| compound | functional | remark | result |
|---|---|---|---|
| S_Se defect in a free-standing 2H-WSe2 monolayer | hybrid DFT (HSE06) | not checked against measurements | formation energy when neutral (from α-S and solid Se) -0.39 eV |
| a vacancy of Se beside a vacancy of Se in the same plane in free-standing monolayer 2H-MoSe2 | hybrid DFT (HSE06) | not checked against measurements | formation energy when neutral (from solid Se) 5.65 eV; formation energy when neutral (Mo-rich) 3.34 eV; formation energy when neutral (Se-rich) 5.65 eV |
| substitutional In at the B site with an adjacent H adatom in a freestanding h-BN monolayer | rev-vdW-DF2 | depends on the cell's size; a lower bound, as the guest's own compounds aren't counted; not checked against measurements | formation energy when neutral (B-rich, with In from solid In and H from H2 gas) 5.39 eV; formation energy when neutral (N-rich, with In from solid In and H from H2 gas) 2.84 eV |
| Sn_W defect in a free-standing 2H-WS2 monolayer | r2SCAN+rVV10 | not checked against measurements | formation energy when neutral (from α-Sn and bcc W) 5.31 eV |
| La_Pt in free-standing monolayer 1T-PtSe2 | r2SCAN+rVV10 | not checked against measurements | formation energy when neutral (from double-hcp La and fcc Pt) -2.82 eV |
| substitutional Ta at the Mo site in a freestanding 2H-MoS2 monolayer under a tensile biaxial strain of 4% | hybrid DFT (HSE06) | a lower bound, as the guest's own compounds aren't counted; not checked against measurements | formation energy when neutral (Mo-rich, with Ta from bcc Ta) -0.96 eV; formation energy when neutral (S-rich, with Ta from bcc Ta) -3.73 eV |
| Bi on P's site in free-standing monolayer phosphorene | hybrid DFT (HSE06) | not checked against measurements | formation energy when neutral (from solid Bi and black P) 0.61 eV; formation energy when neutral (with P from the monolayer itself and the rest from the elements) 0.62 eV |
| Bi_Ga defect in a free-standing GaSe monolayer | hybrid DFT (HSE06) | a lower bound, as the guest's own compounds aren't counted; not checked against measurements | formation energy when neutral (Ga-rich, with Bi from solid Bi) 2.32 eV; formation energy when neutral (Se-rich, with Bi from solid Bi) 0.90 eV |
| an adatom of Ti on free-standing monolayer InSe | hybrid DFT (HSE06) | not checked against measurements | formation energy when neutral (from hcp Ti) 1.82 eV |
| Ni_Te defect in a free-standing 2H-MoTe2 monolayer | rev-vdW-DF2 | a lower bound, as the guest's own compounds aren't counted; not checked against measurements | formation energy when neutral (Mo-rich, with Ni from fcc Ni) 2.37 eV; formation energy when neutral (Te-rich, with Ni from fcc Ni) 2.64 eV |
| F on S's site in free-standing monolayer 1T-ZrS2 | rev-vdW-DF2 | depends on the cell's size; not checked against measurements | formation energy when neutral (from F2 gas and α-S) -2.36 eV |
| vanadium incorporated in place of zirconium in a single 1T-ZrSe2 layer in vacuum | rev-vdW-DF2 | depends on the cell's size; a lower bound, as the guest's own compounds aren't counted; not checked against measurements | formation energy when neutral (Zr-rich, with V from bcc V) 2.65 eV; formation energy when neutral (Se-rich, with V from bcc V) -1.25 eV |
| Ir on Pd's site in free-standing monolayer PdS2 (pentagonal) | hybrid DFT (HSE06) | a hybrid suits the metal reservoir poorly; a lower bound, as the guest's own compounds aren't counted; not checked against measurements | formation energy when neutral (S-rich, with Ir from fcc Ir) -0.17 eV; formation energy when neutral (Pd-rich, with Ir from fcc Ir) 1.11 eV |
| O_S defect in a free-standing GaS monolayer | hybrid DFT (HSE06) | a lower bound, as the guest's own compounds aren't counted; not checked against measurements | formation energy when neutral (Ga-rich, with O from O2 gas) -2.68 eV; formation energy when neutral (S-rich, with O from O2 gas) -1.14 eV |
| O_S point defect in unsupported puckered 2D SnS | r2SCAN+rVV10 | depends on the cell's size; a lower bound, as the guest's own compounds aren't counted; not checked against measurements | formation energy when neutral (Sn-rich, with O from O2 gas) -2.20 eV; formation energy when neutral (S-rich, with O from O2 gas) -1.43 eV |